When Lu2TlF7 [Cmmm, #65] is calculated with DFT (PBEsol), the Debye temperature ΘD from the average sound velocity is 254.3 K.

We ran HSE06@PBE on Na4HgP2(11-20) surface [R-3m, #166] (film 12.4 angstroms in thickness) and found that its ionization potential is 3.98 eV.